Simulation summary

formula; symmetry; case; functional; remark; result
CuAu-ordered GaAlAs2; P-4m2; Be on Al's site, an ordered alloy, in the growth that favours it most, with chemical potentials relative to the elements of -0.1 eV for Be and -0.94 eV for Al; r2SCAN with HSE06 band edges; not checked against measurements; "formation energy (charge -1, Fermi level at VBM) 0.80 eV; formation energy (EF = Eg/2) -0.12 eV"
SiH3CH3* → SiH2CH3* + H* on Ru(0001); -; -; harmonic transition-state theory on r2SCAN+rVV10//rev-vdW-DF2; "the same calculation in rev-vdW-DF2 missed its lab check on barriers; a bond is so stretched that an adsorbate may be little more than its pieces; it probably has a faster way to split; no saddle was found on the path; a reactant or product has no intact minimum"; log10 of the site-normalized backward rate constant in s⁻¹ at unit coverages, 300 °C 4.0
a Ge dangling bond (backed by two Si and one Ge) near the interface of SiO2 on relaxed Si0.25Ge0.75(001); -; 1.4 Å into the Si0.25Ge0.75 from interface 1; TASK; "one site in one model; the same calculation in HSE06 failed its lab check on Si and SiC"; 0/-1 CTL relative to the Si0.25Ge0.75 VBM 0.41 eV
gaseous Zr(NEt2)2⁻; -; doublet, anion of: bis(diethylamido)zirconium; r2SCAN-D4//ωB97X-D3(BJ); -; change in electronic energy from doublet to quartet 0.19 eV
pair of neutral He and Ca atoms in vacuum; -; lowest electronic state found, relative to the separated-atom limit; scalar-relativistic Hartree-Fock; not checked against measurements; "interatomic potential at 0.6 Å 82.74 eV; interatomic potential at 0.7 Å 54.56 eV; interatomic potential at 0.8 Å 38.11 eV; interatomic potential at 0.9 Å 27.28 eV; interatomic potential at 1 Å 19.51 eV; interatomic potential at 1.1 Å 13.81 eV"
a-SiO2 with a surface OH coverage of 4.1 per nm²; -; "reaction [CH3O3S]* + Ru(tmm)(CO)3 → [CH3O3S]Ru(tmm)(CO)2* + CO (Ru(tmm)(CO)3 = tricarbonyl(trimethylenemethane)ruthenium) at a full inhibitor layer of methanesulfonic acid (bound by MeSO3H + OH* → CH3SO3* + H2O; 3.4 per nm²), slab cell with a surface area of 1.45 nm²"; optB88-vdW//r2SCAN+rVV10; "not checked against measurements; one patch of a glass that a learned potential made; the slab has a lower form"; "final-state energy with products adsorbed, relative to reactants at infinite separation 1.09 eV; overall reaction energy, separated reactants to separated products 1.32 eV"
wurtzite BeO; P63mc; B on O's site; DFT-r2SCAN; this charge state isn't settled; "nearest-neighbour distance dNN of B (neighbour: O), charge +5 1.43 Å; B displacement from the ideal lattice site, charge state +5 2.58 Å; nearest-neighbour distance dNN of B (neighbour: O), charge +3 1.46 Å; B displacement from the ideal lattice site, charge state +3 1.03 Å; nearest-neighbour distance dNN of B (neighbour: O), charge +2 1.42 Å; B displacement from the ideal lattice site, charge state +2 0.71 Å"
interstitial H in the near-interface region of the Al2O3/GaN(0001) system; -; Al2O3/GaN(000-1) (N face) interface 2, 3.5 Å into the GaN, 1 N bonded at q = +1, 3 Ga bonded at q = -1; DFT-HSE06; "one site in one model; a metastable level; the H stays a proton, with its electrons on the stack's own atoms; its depth differs with its charge; this method missed its lab check; includes rebonding"; "Franck–Condon (vertical) charge transition level, -1 → 0, above the GaN valence band edge 0.86 eV; E(q = 0, geometry of q = -1) − E(q = 0, relaxed geometry) 0.98 eV; ΔQ between the relaxed geometries of charge states 0 and -1 7.0 amu^½ Å"
Ti2N; P42/mnm; Ni migration by the interstitial mechanism; PBEsol on r2SCAN geometries; not checked against measurements; "migration barrier Em (∥ [001]) 0.51 eV; Em (3D) 2.98 eV; E_sol of Ni at the highest saddle point (μ_Ni = E_bulk) 2.95 eV"
amorphous In-Ga-Zn oxide (In:Ga:Zn = 2:1:1); -; "Ga atom (bonded to 5 O; 3.32 Å from the defect) at interstitial H (charge -1; as H on metal; nearest metals Zn at 1.7 Å, Zn at 1.8 Å, In at 2.1 Å, In at 3.1 Å and In at 3.3 Å)"; DFT-r2SCAN; "not checked against measurements; a learned potential made the glass; usually not the lowest form at this charge; without the cell's charged background, about 0.2 eV higher per unit of positive charge; with the core hole its sign may differ"; "initial-state gallium 1s core-electron binding energy minus its mean value in the film without defects -0.31 eV; ΔEB(Ga 1s, initial state) with respect to the same site in the defect-free cell 0.14 eV"
the gas-phase dissociative ionization e⁻ + MoCl3(NEtMe) → MoCl3 + NEtMe⁺ (rearranged) + 2 e⁻; -; -; B2GP-PLYP-D3(BJ)//ωB97X-D3(BJ); not checked against measurements; reaction threshold energy from thermochemistry at 0 K 8.30 eV
P-3m1 Pt2Al3(01-12) with one adsorbed H atom per cell; -; surface cell area 151 Å²; DFT-r2SCAN; not checked against measurements; "fraction of reflected electrons with conserved in-plane wavevector 0.94; interband reflection probability of electrons 0.44"